Calculations on Li$_{2}$MnTe$_{4}$U (P2/m) with r2SCAN+rVV10 yield a distance between the nearest manganese and tellurium atoms of 2.94 Å, a distance between the nearest lithium and tellurium atoms of 2.95 Å and a distance between the nearest uranium and tellurium atoms of 3.02 Å. Calculations on Se$_{2}$SiSr$_{2}$Te$_{2}$ (P2$_{1}$/m) with r2SCAN+rVV10 yield a distance between the nearest silicon and selenium atoms of 2.28 Å, a distance between the nearest silicon and tellurium atoms of 2.49 Å and a distance between the nearest strontium and selenium atoms of 3.15 Å.